formula & symmetry & system & theory & remark & result \\
\hline
podlesnoite (BaCa$_2$C$_2$O$_6$F$_2$) & - & antisite O on the F sublattice & r²SCAN with HSE06 band edges & further charges may be stable & (0/-) acceptor level above the valence band 2.36 eV; (0/-) acceptor level below the conduction band 4.42 eV \\
8H-zinc monosulfide & - & antisite Zn on the S sublattice, site 2b at 1/3 2/3 0.22 & r²SCAN with HSE06 band edges & - & (2+/+) double donor level above the valence band 1.70 eV; (2+/+) double donor level below the conduction band 1.69 eV; (+/0) donor level above the valence band 1.92 eV; (+/0) donor level below the conduction band 1.47 eV; (0/-) acceptor level above the valence band 2.83 eV; (0/-) acceptor level below the conduction band 0.55 eV \\
hexagonal lanthanum sesquioxide & P$\bar{3}$m1 & N-for-O substitution adjacent to an Y-for-La substitution & PBE0 & the host may rearrange around N_O–Y_La(+3); the host may rearrange around N_O–Y_La(+2) & (3+/2+) triple donor level above the valence band 2.10 eV \\
TlVO$_9$S$_2$ & P2$_1$2$_1$2$_1$ & O vacancy defect, site 4a at 0.05 0.59 0.36 & DD-RSH-CAM & further charges may be stable & (2+/+) double donor level above the valence band 1.15 eV; (2+/+) double donor level below the conduction band 3.10 eV \\
CaAl2Si2-type Cd$_2$BaAs$_2$ & - & Ba vacancy defect & DFT-HSE06 & - & (0/-) acceptor level above the valence band 0.01 eV; (0/-) acceptor level below the conduction band 0.97 eV; (-/2-) double acceptor level above the valence band 0.05 eV; (-/2-) double acceptor level below the conduction band 0.93 eV \\
hafnium zirconate & Pc & Al-for-Zr substitution, an ordered alloy & DFT-r2SCAN & - & (0/-) acceptor level above the valence band 0.35 eV \\
CuY$_3$GeSe$_7$ & P6$_3$ & N-for-Se substitution, site 6c at 0.09 0.57 0.75 & r²SCAN with HSE06 band edges & further charges may be stable & (0/-) acceptor level above the valence band 0.30 eV; (0/-) acceptor level below the conduction band 1.76 eV \\
minrecordite CaZnC$_2$O$_6$ & - & Zn interstitial & DFT-HSE06 & further charges may be stable & (2+/+) double donor level above the valence band 3.29 eV; (2+/+) double donor level below the conduction band 2.89 eV; (+/0) donor level above the valence band 4.25 eV; (+/0) donor level below the conduction band 1.93 eV \\